Simulation summary

Q: What does r2SCAN ΔSCF on r2SCAN+rVV10 geometries give for a C atom (in C8H13Pt; bonded to 3 H and Pt; one of 2 alike) of the adsorbed product of the step Pt(MeCp)Me3 → Pt(MeCp)Me2* + Me* on bare Ir(111) (coverage 0.98 per nm²) (remark: not checked against measurements; the product may have lower forms)?
A: The core-level C 1s binding-energy shift (relative to C bonded to 3 H and Pt in gaseous Pt(MeCp)Me3, after adding the adsorbate-free surface's work function) is -0.72 eV, the initial-state part of the C 1s shift (relative to C bonded to 3 H and Pt in gaseous Pt(MeCp)Me3, after adding the adsorbate-free surface's work function) is 1.58 eV and the final-state (screening) part of the C 1s shift (relative to C bonded to 3 H and Pt in gaseous Pt(MeCp)Me3, after adding the adsorbate-free surface's work function) is -2.30 eV.

Task: estimate the HISS result for a platinum interstitial defect in 4H-SiC [No. 186] (M_tot = 1 μ_B at q = +1, M_tot = 0 μ_B at q = 0) (remark: such values missed their lab check).
Answer: relaxation energy (charge +1, from the geometry of charge 0) 0.54 eV, Huang Rhys factor (charge +1, from the geometry of charge 0) 20, effective phonon energy (charge +1, along the +1/0 configuration coordinate) 24 meV, relaxation energy (charge 0, from the geometry of charge +1) 0.89 eV, Huang Rhys factor (charge 0, from the geometry of charge +1) 19 and effective phonon energy (charge 0, along the +1/0 configuration coordinate) 45 meV

Task: estimate the r2SCAN ΔSCF result for a Zn atom (with a share of the trapped electrons; neighbours O at 2.00, 2.01, 2.14 and 2.15 Å; nearest metal In at 2.72 Å; 5.16 Å from the defect) at an O vacancy holding one H (charge -1; as H on metal; the missing O was bonded to 2 In and 2 Ga; nearest metals Ga at 2.1 Å, In at 2.4 Å, Ga at 2.4 Å, In at 2.8 Å and In at 3.2 Å) in amorphous phase of InGaZnO₄ (270 K/ps quench) (remark: not checked against measurements; a learned potential made the glass; it may ionize in a larger cell; metals trap two of the electrons, and in HSE06 such forms are almost never as stable as charge +1; includes a lasting rearrangement of the glass; without the cell's charged background, about 0.2 eV higher per unit of positive charge).
Answer: core-level Zn 2p binding-energy shift (relative to its element's mean in the defect-free film) -0.31 eV

Q: What does transition-state theory on r2SCAN+rVV10 give for the reaction Mo(NtBu)2(NMe2)2 → Mo(NtBu)2(NMe2)* + NMe2* (Mo(NtBu)2(NMe2)2 = bis(tert-butylimido)bis(dimethylamido)molybdenum) at a full inhibitor layer of bis(dimethylamino)dimethylsilane (bound by SiMe2(NMe2)2 → SiC4H12N* + C2H6N*; 1.3 per nm²), less one molecule per cell, on clean W(110) (A = 1.48 nm², P = 10 Pa) (remark: not checked against measurements; an unconfirmed saddle; the inhibitors move aside, over an unknown barrier; with estimated vibrations)?
A: The log10 of the reverse rate constant in s⁻¹ (250 °C) is 6.9 and the log10 of the reaction probability per collision (250 °C) is 0.0.

Task: estimate the r2SCAN ΔSCF result for an Al atom (bonded to 5 O at 1.80 to 1.91 Å; 3.9 Å into the amorphous Al2O3 from the electrode's outer plane) in a stack of Ru(0001)/a-Al₂O₃/Ru(0001) (remark: atoms' shifts narrowly missed their lab check; one small model of the interface; the stack has a lower, rebuilt form; the oxide's binding energies are probably too high).
Answer: core-level Al 2p binding energy (from the Fermi level, calibrated to one measured line) 74.49 eV

Task: estimate the r2SCAN+rVV10 result for the reconstructed fluorinated monoclinic HfO₂(-111) surface bearing F, after replacement of 0.8 O atoms per nm² with 2 F each (surface area of 1.31 nm² per cell) (remark: a rebuilt layer, which a real surface needn't reach).
Answer: shift of the vacuum level from the unmodified surface (against the potential deep in the slab) 0.46 eV

Q: What does DFT-r2SCAN give for interstitial Rh in wurtzite GaN [P63mc] (net spin 2 μB at charge +1 and 1 μB at charge 0) (remark: such energies were too low in their lab check)?
A: The vertical photoionization energy (electron release from charge 0) is 1.74 eV and the vertical emission energy if radiative (hole capture at charge 0) is 0.62 eV.

Q: What does transition-state theory on r2SCAN+rVV10 give for the reaction P-O + H2 → P-H + H-O of one molecule with one P-O bond in B/P co-doped amorphous silica (3 B and 2 P per 14 Si, Si₂₈B₆P₄O₇₅ supercell) (attack at P 4-fold coordinated by O, leaving O linked to 1 P and 1 Si with a 163° bond angle, one 1.57 Å bond chosen for low product energy) (remark: not checked against measurements; the glass is a bond-switching model; may be several orders of magnitude too high; the highest of 2 saddles; the H passes by way of another atom; a higher saddle may lie on the way; no tunnelling or back reaction)?
A: The log10 of the rate constant in s⁻¹ (once the molecule is beside the bond, 25 °C) is -27.2 and the log10 of the rate per bond in s⁻¹ (in equilibrium with the gas at 1 bar, 25 °C) is -30.7.

Task: estimate the rev-vdW-DF2 result for the vaporization of solid Nb₄F₂₀ to Nb₄F₂₀(g) (molecular solid crystallizing in C2/m, primitive cell containing 1 formula unit) (remark: this method missed its lab check on differences between like compounds).
Answer: change in zero-point energy on sublimation -4.2 kJ/mol

Task: estimate the DFT-r2SCAN result for the hcp Ru(0001) / D513 Ni2Al3(11-20) junction (listed bottom to top, common cell with 11:2 surface unit cells, peak strain 2.3%, successive crystals' close-packed directions rotated 2°) (remark: an idealized interface).
Answer: net Bader charge per area of the lower Ru -5.7 e/nm² and net Bader charge per area of the upper Ni2Al3 5.7 e/nm²

Task: estimate the r2SCAN ΔSCF on r2SCAN+rVV10 geometries result for an Ir atom (in C10H14IrO4; bonded to 4 O, and to Si of the surface) of the adsorbed product of the step Si-H* + Ir(acac)3 → Si-Ir(acac)2* + Hacac on H-covered Si(100)-p(2×1) with all dimers doubly occupied (one H per dimer Si) (surface coverage 0.85 nm⁻²) (remark: not checked against measurements; the product may have lower forms; less sure for a transition metal in a compound).
Answer: core-level Ir 4f7/2 binding-energy shift (relative to Ir bonded to 6 O in gaseous Ir(acac)3) -0.99 eV, initial-state part of the Ir 4f7/2 shift (relative to Ir bonded to 6 O in gaseous Ir(acac)3) 0.51 eV and final-state (screening) part of the Ir 4f7/2 shift (relative to Ir bonded to 6 O in gaseous Ir(acac)3) -1.50 eV

Task: estimate the HSE06 on r2SCAN+rVV10 geometries result for tetragonal (P42/nmc) ZrO2 with Al on 6.25% of the cation sites and compensating vacancies on 1.56% of the O sites (clamped to the polar phase's (111) plane at -1% biaxial strain, in its own lowest orientation, one quasi-random Zr30Al2O63 cell) (remark: the same calculation in r2SCAN+rVV10 missed its lab check; the polar phase is strongly distorted).
Answer: energy relative to the polar Pca21 film -4.5 meV per formula unit

Q: What does HSE06 ΔSCF on r2SCAN geometries give for a phosphorus dopant on a gallium site in cubic GaAs (charge 0, atom: Ga with 4 As at 2.42 to 2.48 Å, 3.9 Å from the defect) (remark: such values missed their lab check, which had only other elements; metastable, as the same atoms form a lower defect; one k-point can split like atoms by about 0.3 eV)?
A: The core-level Ga 2p binding-energy shift (relative to the perfect crystal) is -0.25 eV.

Task: estimate the DFT-HSE06 result for a fluorine interstitial defect in θ-Al₂O₃ [No. 12] (at the lowest point of the migration energy curve) (remark: not checked against measurements).
Answer: relaxation volume (charge -1, Fermi level at the valence band top) 9.8 Å³ and relaxation volume (charge -1, Fermi level at the conduction band bottom) 2.5 Å³

Q: What does ωB97M-V/SMD//B3LYP-D4 give for the process NH₃ + Ge(OH)₃(OGe(OH)₃) → Ge(OH)₃(NH₂) + Ge(OH)₄ in the aqueous phase (pure water as a continuum only, non-dissociated solutes at 1 mol/L) (remark: checked against only a few measurements)?
A: The Gibbs energy of reaction at 25 °C is 14.9 kJ/mol and the electronic energy of reaction is 25.5 kJ/mol.

Task: estimate the B3LYP-D4/C-PCM with no outer waters result for aqueous [Ru(C2H3N)(H2O)5]³⁺ (octahedral, doublet, ligand bound by 1 N; ligand, in any protonation state: acetonitrile).
Answer: highest harmonic wavenumber 3776 cm-1

Task: estimate the r2SCAN ΔSCF on r2SCAN+rVV10 geometries result for a C atom (bonded to H and 2 C; one of 3 alike) of intact adsorbed pyridine on a-Si₃N₄ with 4.3 NH₂/nm² and 4.3 NH/nm² (surface coverage 0.86 nm⁻²) (remark: not checked against measurements; one small patch, and a learned potential made the glass; the surface is metastable, as it has a lower form).
Answer: initial-state part of the C 1s shift (relative to C bonded to H and 2 C in gaseous pyridine, 1.39 and 1.39 Å from its heavy neighbours) 0.42 eV

Task: estimate the DFT (LDA) result for rock salt-type Al₀.₇₅Sc₀.₂₅N:Lu (8.33% of cations) (zero stress, one Al₃₂Sc₁₂Lu₄N₄₈ special quasirandom structure (SQS)) (remark: not checked against measurements).
Answer: lattice constant a 4.203 Å

Q: What does r2SCAN+rVV10 give for S substituting for Al at the coincidence interface of Al3Sc(111) with two sheets of graphene (most stable site, one solute atom per 0.87 nm², matched at 3:16 surface cells, rotated by 30°, graphene strained by 1.8% and 1.8%) (remark: an idealized interface, with no sites tried inside the graphene)?
A: The shortest S-Al distance from the solute is 2.46 Å, the shortest S-Sc distance from the solute is 2.73 Å, the Bader charge of the S solute is -1.57 e and the Voronoi volume of the S solute is 21.5 Å³.

Task: estimate the CCSD(T)//ωB97X-D3(BJ) result for the gas-phase dissociative electron attachment e⁻ + POBr2 → POBr + Br⁻ (remark: not checked against measurements).
Answer: thermochemical threshold energy at 0 K -2.29 eV

Task: estimate the rev-vdW-DF2//r2SCAN+rVV10 result for the reaction O-H* + TiCl4 → O-TiCl3* + HCl (first ligand exchange) on amorphous Ta₂O₅ with a surface OH concentration of 4.7 per nm² (A = 1.27 nm² per surface cell) (remark: r2SCAN+rVV10 missed its lab check on barriers; a lower path may exist; one patch of a glass that a learned potential made).
Answer: activation barrier (from the adsorbed state) 0.55 eV, transition-state energy (relative to the separated reactants) -0.45 eV, reverse barrier (from the adsorbed products) 0.55 eV and overall barrier (largest rise from any state to a later one, desorption included) 0.55 eV

Task: estimate the optB88-vdW//r2SCAN+rVV10 result for the reaction [C5H7O2]* + Hf(OtBu)4 → OtBu* + [C5H7O2]Hf(OtBu)3* (Hf(OtBu)4 = tetrakis(tert-butoxo)hafnium) at a full inhibitor layer of acetylacetone (enol) (bound by Hacac → C5H7O2* + ½ H2; 2.7 per nm²) on bare Cu(111) (1.48 nm² cell) (remark: not checked against measurements; from a constrained structure, not a true saddle).
Answer: transition-state energy (relative to the separated reactants) 0.20 eV and activation barrier (from the adsorbed state) 1.28 eV

Task: estimate the r2SCAN+rVV10 result for free-standing 2H-MoS₂ monolayer with In at the S site (remark: not checked against measurements).
Answer: formation energy when neutral (from solid In and α-S) 2.98 eV

Q: What does r2SCAN+rVV10 give for the etch step (*O)3SiF + HCl(g) → (*O)2SiClF + *OH (HCl breaking the Si-O back bond) on amorphous SiO2 with 4.1 OH per nm² (at a site where one Si atom starts bonded to F at 1.58, O at 1.60, O at 1.61, O at 1.63 Å, 1.45 nm² cell) (remark: one patch of a glass that a learned potential made; one site of one small amorphous model; the reference surface relaxed to a lower form; the surface is metastable, as it has a lower form)?
A: The zero-point correction to the activation barrier (from the adsorbed state) is 0.01 eV, the zero-point correction to the transition-state energy (relative to the separated reactants) is 0.07 eV, the zero-point correction to the adsorption energy before reaction is 0.06 eV and the zero-point correction to the reaction energy (from the separated reactants to the product) is 0.12 eV.